{"formula": "ilmenite MgSnO3", "case": "gallium substituting for magnesium (Ga_Mg), 1 in 8", "xc": "DFT-PBEsol", "calculated largest eigenvalue gap in the neighborhood of the Fermi level [eV]": 2.321, "calculated E_gap (HOMO-LUMO) [eV]": 0.000, "experiment": "MgSnO3 (phase not stated): optical gap 3.38 eV (film, direct allowed, spray-deposited from 1:1 Mg:Sn solution, annealed at 500 C, Tauc plot)"}